Simulation summary

At the HSE12s level, Pb3MoO6 in C2/m (-2% biaxial strain in the (001) plane) shows a calculated smallest direct gap of 2.121 eV and a median energy of the optical transitions of 5.857 eV.
At the PET-MAD-S 1.6 (machine-learned potential) level, Al2TaZr3C2 in No. 164 shows an elastic constant C44 of 102.4 GPa, a Poisson's ratio (Hill average) of 0.203, a longitudinal speed of sound in a polycrystal of 6.298 km/s, a transverse speed of sound in a polycrystal of 3.846 km/s and an elastic Debye temperature of 496.1 K.
At the DFT-r2SCAN level, Nb2VNi in Ama2 (+1.6% uniaxial strain along [010], other dimensions held) shows a calculated band gap of 0.00 eV.
According to r2SCAN+rVV10, WS2F2 in No. 63 (remark: doubtful: two programs disagree under rev-vdW-DF2) has a volume of 20.2 Å³ per atom.
According to DFT-r2SCAN, RuCa3O6 in No. 12 (using the Ba3RuO6 cell parameters) has a mean distance to the nearest neighbour of 2.105 Å and a mean distance from the Ca site to its first shell of neighbours of 2.502 Å.
At the DFT-r2SCAN level, Cd2NF in No. 227 (using the Ca2NF cell parameters) shows a mean distance to the nearest neighbour of 2.427 Å and a mean distance from the Cd site to its 6 nearest neighbours of 2.496 Å.
At the mTASK level, SnHf2Se6 in No. 12 (sheared by +1.8% between the [010] and [100] axes) shows a calculated smallest direct gap of 1.704 eV.
According to HSE06+D3(BJ), C22H10Cl4N2 in No. 2 (under 1 GPa) has an electron effective mass of 1.80 electron masses.
At the rev-vdW-DF2 level, CH4N2O in No. 129 shows a calculated smallest direct gap of 4.652 eV.
At the HSE06+D3 level, CS14 in R-3m shows a calculated band gap of 3.63 eV.
According to DFT-r2SCAN, Cu3Au4Co in No. 47 has a density of states within about 0.2 eV of the Fermi level of 0.309 states/eV per atom, a spin polarisation near the Fermi level of -20.51 % and a largest spin moment on one atom of 2.161 μB.
According to r2SCAN-L, PdCo2Fe5 in No. 119 has a density of states within about 0.2 eV of the Fermi level of 0.800 states/eV per atom, a spin polarisation near the Fermi level of -68.53 % and a largest spin moment on one atom of 2.766 μB.
At the rVV10 level, C6H6N2O5 in P21/c (at 1 GPa) shows a calculated band gap of 2.35 eV.
At the DFT-PBEsol level, Pb3Sr4O10 in No. 139 shows a density of states within about 0.4 eV of the Fermi level of 0.387 states/eV per atom.
At the DFT-r2SCAN level, MgBa5 in No. 65 shows a formation energy of 0.04 eV per atom.
At the DFT-PBEsol level, InB6As3Sb4 in No. 160 shows a density of states within about 0.4 eV of the Fermi level of 0.165 states/eV per atom.